With DFT-PBE, we obtain for ordered CdSe0.6Te0.4 [Imm2] (under +1.12% shear between [100] and [001]) an average distance from each atom to its closest neighbor of 2.719 Å, a minimum first-shell distance around Se of 2.682 Å and a longest Se bond length in the first coordination shell of 2.717 Å.